Computed values

Within vdW-DF2, NiCp2 adsorbed on bare RuAl(110) (coverage 1.00 per nm², intact) (remark: partly dissociated, with a bond stretched by over 18%) is found to have a shortest bond from adsorbate Ni to surface Ru of 2.49 Å.